Calculated properties

| compound | space group | case | theory | remark | result | experiment |
|---|---|---|---|---|---|---|
| Au3In2Sb | C2/m | - | revTPSS | - | N(E) within ~0.2 eV of E_F 0.356 states/eV per atom | - |
| W3Mo4 | R-3m | - | r2SCAN | - | N(E) within ~0.2 eV of E_F 0.717 states/eV per atom | - |
| hafnium tungsten nitride (HfWN2) | P-6m2 | at 8 GPa | LDA | - | N(E) within ~0.2 eV of E_F 0.262 states/eV per atom; mean carrier speed at the Fermi energy 2.897 10⁵ m/s | - |
| Zr2CN | R-3m | +1.5% biaxial strain in the (0001) plane | PBEsol | - | N(E) within ~0.2 eV of E_F 0.261 states/eV per atom; mean carrier speed at the Fermi energy 7.924 10⁵ m/s | - |
| indium bismuthide | Immm | - | PBE | - | N(E) within ~0.2 eV of E_F 0.440 states/eV per atom; mean carrier speed at the Fermi energy 11.56 10⁵ m/s | - |
| PtHg | P4/mmm | - | PBEsol+SOC | - | N(E) within ~0.2 eV of E_F 0.269 states/eV per atom; mean carrier speed at the Fermi energy 10.11 10⁵ m/s | - |
| niobium chromium molybdenum nitride (NbCr2MoN4) | Pmm2 | - | r2SCAN | - | N(E) within ~0.2 eV of E_F 0.480 states/eV per atom | - |
| Hf4C3N | R-3m | - | PBE+SOC | - | N(E) within ~0.2 eV of E_F 0.150 states/eV per atom | - |
| Ru-Ir compound RuIr | P-6m2 | - | PBE | doubtful | N(E) within ~0.2 eV of E_F 0.965 states/eV per atom | - |
| tin hafnium niobium oxide (Sn2HfNbO6) | P4/mmm | - | RPBE | - | N(E) within ~0.2 eV of E_F 0.346 states/eV per atom | - |
| strontium ruthenium niobium oxide (Sr2RuNbO6) | P4/mmm | -2% uniaxial strain along [001] | PBE | - | N(E) within ~0.2 eV of E_F 0.226 states/eV per atom; near-E_F spin polarization 13.03 %; maximum local spin moment 0.204 Bohr magnetons | - |
| barium titanium oxide (BaTi3O6) | P4/mmm | - | PBEsol | - | N(E) within ~0.2 eV of E_F 0.425 states/eV per atom; near-E_F spin polarization 61.62 % | - |
| gold boride (Au2B3) | P63/mmc | - | PBE | doubtful | N(E) within ~0.2 eV of E_F 0.305 states/eV per atom | - |
| strontium titanium niobium oxide (Sr2TiNbO6) | P4/mmm | -3% biaxial strain in the (001) plane | r2SCAN | - | N(E) within ~0.2 eV of E_F 0.205 states/eV per atom; E_strain 31.73 meV atom⁻¹; mean in-plane stress σ_∥ (positive = tensile) -14.50 GPa | - |
| titanium tungsten carbide (TiWC) | P3m1 | - | optB88-vdW | - | N(E) within ~0.2 eV of E_F 0.343 states/eV per atom; mean carrier speed at the Fermi energy 2.169 10⁵ m/s | - |
| AgCsF3 perovskite | I4/mcm | +1.5% uniaxial strain along [110] | PBE | - | N(E) within ~0.2 eV of E_F 0.207 states/eV per atom; E_strain -0.147 meV atom⁻¹; longitudinal stress in uniaxial tension (+) or compression (−) -0.035 GPa | - |
| CaBiI | Fmmm | - | PBEsol | - | N(E) within ~0.2 eV of E_F 0.305 states/eV per atom | - |
| osmium iridium selenide (OsIrSe4) | P2/m | at 1 GPa | LDA | - | N(E) within ~0.2 eV of E_F 0.883 states/eV per atom | - |
| MnFeB8 | P2/m | +2.25% shear strain between [100] and [010] | rev-vdW-DF2 | - | N(E) within ~0.2 eV of E_F 0.198 states/eV per atom; near-E_F spin polarization -12.04 %; maximum local spin moment 0.526 Bohr magnetons | - |
| 211 MAX phase AlTi2C | - | at 9 GPa | PBE | - | N(E) within ~0.2 eV of E_F 0.345 states/eV per atom | - |
| SiGa | P63mc | at 2 GPa | MS2 | - | N(E) within ~0.2 eV of E_F 0.360 states/eV per atom; mean carrier speed at the Fermi energy 9.589 10⁵ m/s | - |
| calcium cobalt oxide (CaCoO2) | P4/mmm | -2% uniaxial strain along [100] | PW91 | - | N(E) within ~0.2 eV of E_F 0.748 states/eV per atom; mean carrier speed at the Fermi energy 2.708 10⁵ m/s; near-E_F spin polarization -71.92 %; maximum local spin moment 1.567 Bohr magnetons | - |
| TiMoTe4 | P-6m2 | - | LDA | - | N(E) within ~0.2 eV of E_F 0.369 states/eV per atom | - |
| Nb3VCN3 | Pmm2 | - | PBE+SOC | - | N(E) within ~0.2 eV of E_F 0.552 states/eV per atom | - |
| Co-Cu-Sn compound Co3Cu3Sn2 | R3m | - | PBE | - | N(E) within ~0.2 eV of E_F 1.053 states/eV per atom; near-E_F spin polarization -60.57 %; maximum local spin moment 1.514 Bohr magnetons | - |
| breithauptite (NiSb) | P63/mmc | - | PBEsol | - | N(E) within ~0.2 eV of E_F 0.504 states/eV per atom; mean carrier speed at the Fermi energy 6.154 10⁵ m/s; melting temperature 1337 K | melting point = 1158 °C |
| CoSi | P63/mmc | - | rSCAN | - | N(E) within ~0.2 eV of E_F 0.468 states/eV per atom; mean carrier speed at the Fermi energy 5.771 10⁵ m/s | - |
| half-Heusler BiPtLu | F-43m | - | PBEsol | - | N(E) within ~0.2 eV of E_F 0.068 states/eV per atom | - |
| perovskite-type Rh3YB | Pm-3m | +4.5% biaxial strain in the (110) plane, other dimensions held | PBE | - | N(E) within ~0.2 eV of E_F 0.815 states/eV per atom; E_strain 69.35 meV atom⁻¹; mean in-plane stress σ_∥ (positive = tensile) 14.71 GPa | - |
| ordered HfTa0.5Nb0.5C2 | C2/m | - | PBE | - | N(E) within ~0.2 eV of E_F 0.297 states/eV per atom | - |
| HfV3Si4 | Pmm2 | - | r2SCAN | - | N(E) within ~0.2 eV of E_F 0.546 states/eV per atom | - |
| niobium diselenide | P63/mmc | on the lattice of NbS2 | LDA | - | N(E) within ~0.2 eV of E_F 0.691 states/eV per atom | - |